Calculated properties

[rev-vdW-DF2] *CH₃CH₂CHCH₂ → *CH₃CHCHCH₂ + *H over Ir(100): C-H distance in the transition state (breaking bond) = 1.45 Å, magnitude of the transition state's imaginary frequency (rigid slab) = 746 cm-1, net Bader charge on the adsorbate in the transition state = -0.05 e, zero-point correction to the forward barrier = -0.12 eV
[ωB97X-D3(BJ)] the gas-phase reaction CoCp2 + Si(NH2)4 → Co(NH2)Cp + Si(NH2)3(cyclo[CHCHCHCHCH]), second reactant: a molecular model of an amino group; surface modeled: silicon nitride: Co-N distance (new bond in the first product) = 1.82 Å, Co-N Mayer bond order (new bond in the first product) = 1.07, Hirshfeld charge on the Co in the first product = 0.33 e, Si-C distance (new bond in the second product) = 1.91 Å, Si-C Mayer bond order (new bond in the second product) = 0.92, Hirshfeld charge on the Si in the second product = 0.45 e
[LAK on r²SCAN geometries] amorphous In-Zn oxide (In:Zn = 1:3), O atom (bonded to 2 In and 1 Zn; 2.69 Å from the defect) at an O vacancy (charge 0; the missing O was bonded to 3 In and 1 Zn; nearest metals In at 1.8 Å, In at 2.0 Å, Zn at 2.5 Å, In at 2.7 Å and In at 3.5 Å) (remark: such values missed their lab check; a learned potential made the glass; it may ionize in a larger cell): quadrupole coupling C_Q of ¹⁷O = -2.55 MHz
[HSE06] CN₄Si₂ [Aea2], silicon-site ruthenium (RuSi): zero phonon line (electron capture at charge 0) = 3.08 eV, relaxation energy (electron capture at charge 0) = 1.03 eV, mean phonon energy (electron capture at charge 0) = 102 meV, classical barrier to nonradiative capture (electron capture at charge 0) = 1.03 eV, emission peak if radiative (electron capture at charge 0) = 2.05 eV, emission width at 300 K (electron capture at charge 0) = 0.78 eV
[r²SCAN ΔSCF on r²SCAN+rVV10 geometries] hydroxyl-covered monoclinic HfO₂(001) with a bridging OH density of 7.6 × 10¹⁴ cm⁻², C atom (bonded to O and 2 C, and to O of the surface) of intact adsorbed hexafluoroacetylacetone (enol), coverage 0.95 per nm² (remark: not checked against measurements; at best metastable, as a reacted form is lower): core-level C 1s binding-energy shift (relative to C bonded to O and 2 C in gaseous Hhfac, 1.23, 1.43 and 1.54 Å from its heavy neighbours) = -0.36 eV, initial-state part of the C 1s shift (relative to C bonded to O and 2 C in gaseous Hhfac, 1.23, 1.43 and 1.54 Å from its heavy neighbours) = 0.80 eV, final-state (screening) part of the C 1s shift (relative to C bonded to O and 2 C in gaseous Hhfac, 1.23, 1.43 and 1.54 Å from its heavy neighbours) = -1.16 eV
[optB88-vdW//rev-vdW-DF2] reaction Cu(CF3C(O)CC(CF3)O)(hfac)* → Cu(hfac)* + CF3C(O)CC(CF3)O* on Al/Cu-terminated η2-CuAl(001) (axes b < c < a), hfac: hexafluoroacetylacetonate (remark: the same calculation in rev-vdW-DF2 missed its lab check; only an estimate, as no saddle converged): activation barrier from the adsorbed reactant = 0.64 eV
[r2SCAN] a-GaZnO (Ga:Zn = 2:1), Zn atom (bonded to 4 O; 3.46 Å from the defect) at interstitial H (charge -1; as H on metal; nearest metals Ga at 1.6 Å, Zn at 2.1 Å, Zn at 2.8 Å, Ga at 2.9 Å and Zn at 3.5 Å) (remark: not checked against measurements; a learned potential made the glass; usually not the lowest form at this charge; includes a lasting rearrangement of the glass; without the cell's charged background, about 0.2 eV higher per unit of positive charge; with the core hole its sign may differ): initial-state Zn 1s binding-energy shift (relative to its element's mean in the defect-free film) = 0.18 eV, initial-state Zn 1s binding-energy shift (relative to the same atom without the defect) = -0.28 eV
[RPBE] Bi_3 cluster on clean Si-Co-Si-trilayer-terminated CoSi₂(111), lowest form found, unreacted with the surface (remark: the same calculation in r2SCAN+rVV10 missed its lab check; a larger cell may hold a lower, longer shape): binding energy per atom against isolated adatoms (positive if bound) = -0.20 eV, energy to detach one atom as an isolated adatom = 0.08 eV, binding energy per atom against free atoms (positive if bound) = 2.92 eV
[harmonic transition-state theory on rev-vdW-DF2] the reaction H2O* + O* → 2 OH* on Al/Co-terminated CoAl(110) precovered with 6.6 AlCl per nm², 0.91 nm² cell (remark: this method missed its lab check on clean surfaces' barriers; an adsorbed state may be short-lived): log10 of the forward rate constant in s⁻¹ (200 °C, per site at unit coverages) = 11.3, log10 of the forward rate constant in s⁻¹ (300 °C, per site at unit coverages) = 11.4, log10 of the forward rate constant in s⁻¹ (400 °C, per site at unit coverages) = 11.5
[r²SCAN on HSE06 geometries] alpha-quartz SiO2 [P3221], Ga on Si's site next to interstitial K, charge +1, spin 1/2, about C1 symmetry, nucleus: O with 2 Si at 1.60 to 1.63 Å, 2.52 Å from the atom with the most spin (remark: HSE06, which gave the structure, may spread the hole too far): quadrupole coupling eQVzz/h of ¹⁷O = -4.43 MHz, net spin on the atom (in its Voronoi cell) = 0.087 electrons
[PBEsol] Hf₀.₅Zr₀.₅O₂ in the tetragonal P42/nmc structure with Sr replacing 6.25% of the cations, charge-balanced by vacancies on 3.12% of the O sites, clamped to the polar phase's (001) plane at +2% biaxial strain, in its own lowest orientation, one quasi-random Hf15Zr15Sr2O62 cell (remark: not checked against measurements; the tetragonal cell is distorted, and is tetragonal only on average): mean optical permittivity = 5.15
[transition-state theory on HSE06-D3(BJ)//r²SCAN+rVV10] clean (110) face of InAs, reaction AsH2C(CH3)3(g) → AsHC(CH3)3* + H* (dissociative adsorption; AsHC(CH3)3 goes to the In atom and H to the As atom) at two bonded surface atoms (bare In and bare As), 1.57 nm² cell (remark: r2SCAN+rVV10 missed its lab check on barriers): log10 of the rate constant of crossing the barrier in s⁻¹ (from the adsorbed state, 400 °C) = 3.5, log10 of the rate constant of crossing the barrier in s⁻¹ (from the adsorbed state, 550 °C) = 5.2, log10 of the rate constant of crossing the barrier in s⁻¹ (from the adsorbed state, 700 °C) = 6.4
[ωB97X-D3(BJ)] gaseous MoCl5(OSiMe3), name: pentachloro(trimethylsiloxo)molybdenum: shortest Mo-Cl distance (center to ligand) = 2.269 Å, longest Mo-Cl distance (center to ligand) = 2.327 Å, Mo-O distance = 1.767 Å, smallest Cl-Mo-Cl angle = 85 degrees, largest Cl-Mo-Cl angle = 177 degrees, smallest Cl-Mo-O angle = 86 degrees
[HSE06 (partly with r²SCAN force constants) + T-matrix and Boltzmann transport] tetragonal rutile O₂Sn, iron in an interstitial position (Feᵢ), charge +2, 4 unpaired electrons, no free-carrier scattering, 1e20 defects/cm³ (remark: the same calculation in r2SCAN missed its lab check on dopants that give free carriers; the defect's scattering is probably a little low; leaves out scattering by the defect's spin or reorientation): lattice thermal conductivity at 300 K (perpendicular to c) = 26.2 W/(m K), lattice thermal conductivity at 300 K (along c) = 42.5 W/(m K)
[HISS] c-BN, boron-site chromium (CrB), net spin 3 μB at charge 0 and 4 μB at charge -1 (remark: this method missed its lab check): transition level above valence band (0/-1) = 4.64 eV, transition level below conduction band (0/-1) = 2.01 eV
[PBEsol] hydroxylated α-Al2O3(0001), with 15.3 bridging OH per nm², band of the O-H stretch of weakly hydrogen-bonded OH bonded to two Al (the lower in wavenumber of 2 such; one mode per cell) at the reacting site before the step O-H* + O-SiMe2(NMe2)* → (O)2SiMe2* + HNMe2 (earlier: SiMe2(NMe2)2 binds at O-H and loses NMe2 as HNMe2), 1.4 nm² cell (remark: not checked against measurements): infrared intensity (per cell, field normal to the surface) = 29 km/mol
[PBEsol on HSE06 geometries] GaN, gallium-site ruthenium (RuGa), charge 0, spin 1/2, about Cs symmetry, nucleus: Ga with 4 N at 1.95 to 1.96 Å, 3.24 Å from the atom with the most spin, mean of 2 alike: quadrupole coupling eQVzz/h of ⁶⁹Ga = 4.39 MHz, net spin on the atom (in its Voronoi cell) = 0.006 electrons
[HSE06] cubic O₃Y₂, yttrium-site vanadium, in its lowest form at each charge (remark: the supercell may bias an open shell's anisotropy; a doubtful electronic state; not checked against measurements): transition level above the valence band top at a hydrostatic volume change of -1.5% (0/-1) = 4.223 eV, transition level above the valence band top at a hydrostatic volume change of +1.5% (0/-1) = 4.016 eV, transition level above the valence band top at -2% biaxial strain in the (001) plane in the most favourable orientation (0/-1) = 4.233 eV, transition level above the valence band top at +2% biaxial strain in the (001) plane in the most favourable orientation (0/-1) = 3.940 eV, transition level above the valence band top at -1% strain under uniaxial stress along [110] in the most favourable orientation (0/-1) = 4.151 eV, transition level above the valence band top at +1% strain under uniaxial stress along [110] in the most favourable orientation (0/-1) = 4.085 eV
[transition-state theory on ωB97M-V//r²SCAN+rVV10] germanium (100)-(2×1) surface passivated with one SH and one H per dimer, SH groups in a line on one side of the dimer row, reaction S-H* + InMe3 → S-InMe2* + CH4 (first ligand exchange), 1.28 nm² cell (remark: r2SCAN+rVV10 missed its lab check on barriers): log10 of the rate constant of crossing the barrier in s⁻¹ (from the adsorbed state, 300 °C) = 5.6, log10 of the rate constant of crossing the barrier in s⁻¹ (from the adsorbed state, 400 °C) = 6.6
[LAK on r²SCAN geometries] amorphous In-Ga-Zn oxide (In:Ga:Zn = 5:1:3), In atom (neighbours O at 2.06, 2.09, 2.15 and 2.19 Å; H at 1.84 Å; nearest metal Zn at 3.15 Å; 1.84 Å from the defect) at an O vacancy holding two H (charge 0; as two H on metals; the missing O was bonded to 2 In and 2 Zn; nearest metals In at 2.1 Å, Zn at 2.3 Å, In at 2.4 Å, Zn at 2.6 Å and Zn at 3.7 Å) (remark: such values missed their lab check, which had only other elements; a learned potential made the glass): quadrupole coupling C_Q of ¹¹⁵In = -211 MHz, field-gradient asymmetry η = 0.61
[r²SCAN ΔSCF on r²SCAN+rVV10 geometries] bare anatase TiO2(101), C atom (bonded to 3 H and N; one of 4 alike) of intact adsorbed SiMe2(NMe2)2, coverage 0.86 per nm² (remark: its lab check passed, but had no case like this): core-level C 1s binding energy (from the vacuum level of the adsorbate-free surface, calibrated to one measured line) = 290.84 eV
[r2SCAN] near-interfacial As vacancy in the HfO₂/InAs(001) heterostructure (In-terminated substrate), 5.0 Å into the InAs from interface 1, the upper cation-terminated (001) face of InAs against HfO2, at a site bonded to 4 In (remark: one site in one model; the defect moves or rebonds away from this site; not converged with the cell's size; the same calculation in HSE06 missed its lab check): effective correlation energy U (charge -2) = 0.02 eV, effective correlation energy U (charge -3) = 0.64 eV
[harmonic transition-state theory on rev-vdW-DF2] reaction CCCC* → 2 C2* on Sc/Si-terminated ScSi(010) (axes c < a < b) (remark: this method missed its lab check on barriers): log10 of the forward rate constant in s⁻¹ (200 °C) = 5.3, log10 of the forward rate constant in s⁻¹ (300 °C) = 6.5, log10 of the forward rate constant in s⁻¹ (400 °C) = 7.3, log10 of the backward rate constant in s⁻¹ (300 °C, per site at unit coverages) = 2.8
[HSE06] hexagonal GeO₂, germanium-site aluminum (AlGe), net spin 2 μB at charge +1 and 1 μB at charge 0, in a metastable form at charge +1: transition level above valence band (+1/0) = 0.46 eV, transition level below conduction band (+1/0) = 5.12 eV
[r²SCAN+rVV10] unpassivated a-InGaZnO₄ surface, reaction WF6 → WF5* + F* (dissociative adsorption), 1.16 nm² cell (remark: one patch of a glass that a learned potential made; other bonds change too): change in the cell's outward dipole (at the transition state, from the surface before the step) = -0.08 e Å
[r²SCAN+rVV10//rev-vdW-DF2] cyclo[CH(O)CHCHCHCHCH]* → CHCHCHCHCHCHO* on Rh(100) (remark: not checked against measurements): reaction energy (each species adsorbed separately) = -0.35 eV
[r2SCAN] amorphous Ga-Zn oxide (Ga:Zn = 1:5), O atom (bonded to 1 Ga and 3 Zn; 3.36 Å from the defect) (the lower in coupling of 2 such) at an O vacancy (charge +2; the missing O was bonded to 2 Ga and 1 Zn; nearest metals Ga at 1.9 Å, Zn at 2.2 Å, Zn at 3.3 Å, Zn at 3.5 Å and Zn at 3.5 Å) (remark: such values missed their lab check; a learned potential made the glass; includes a lasting rearrangement of the glass): quadrupole coupling C_Q of ¹⁷O = -3.64 MHz, field-gradient asymmetry η = 0.48
[transition-state theory on RPBE] isolated Ru(ads) on biaxially strained Ni(111) (ε = −1.5%, compressive) (remark: not checked against measurements; only a scale, as the barrier is under 3 kT): rate per path of hopping in the easiest direction (25 °C) = 1.9e+11 s⁻¹, rate per path of hopping in the easiest direction (100 °C) = 3.1e+11 s⁻¹, rate per path of hopping in the easiest direction (250 °C) = 5.3e+11 s⁻¹, rate per path of hopping in the easiest direction (400 °C) = 7.1e+11 s⁻¹
[PBEsol on rescaled r²SCAN geometries] IrO₂ [P4₂/mnm], helium in an interstitial position (Heᵢ), under 1 bar of He, if no compound forms (remark: not checked against measurements): log10 of the solubility in He atoms per host atom (100 °C) = -34.3, log10 of the solubility in He atoms per host atom (400 °C) = -21.8, log10 of the solubility in He atoms per host atom (800 °C) = -16.0
[binary-encounter-Bethe (BEB) theory on Hartree-Fock orbitals with an ωB97M-V threshold] gaseous SiMe(NH2)3, name: triamino(methyl)silane (remark: this method missed its lab check): peak total electron-impact ionization cross section = 13.5 Å²
[RPBE//rev-vdW-DF2] Ru(C₆H₆)(chd)* → Ru(cyclo[CCHCHCHCHCH])(chd)* + H* on the Ru(101̄5) surface carrying 5.9 adsorbed NH per nm², 1.69 nm² cell, chd: 1,3-cyclohexadiene (remark: the layer rearranges into a higher form than its reference, and a lower one may exist; the search may have missed a lower arrangement of the layer): energy of the transition state relative to the gas-phase reactant = 1.46 eV, energy of the transition state less that on the clean surface, both relative to the gas = 2.21 eV
[ωB97M-V/C-PCM//B3LYP-D4] scission of the germanium–oxygen bond in Ge(OH)F₂-OSiH₃ (a molecular model for the oxide of SiGe) by H₃PO₄ in water, 3 further explicit waters, etchant at 1 mol/L, associative path (remark: this method missed its lab check): Gibbs energy of the reactant complex relative to the separated reactants (25 °C) = 8.5 kJ/mol, Gibbs energy of the first transition state relative to the separated reactants (Ge-O forms and H transfer, 25 °C) = 20.8 kJ/mol, Gibbs energy of the first intermediate relative to the separated reactants (adduct, 25 °C) = -4.0 kJ/mol, Gibbs energy of the second transition state relative to the separated reactants (Ge-O forms, 25 °C) = 0.2 kJ/mol, Gibbs energy of the second intermediate relative to the separated reactants (adduct, 25 °C) = -27.9 kJ/mol, Gibbs energy of the third intermediate relative to the separated reactants (adduct, 25 °C) = -17.0 kJ/mol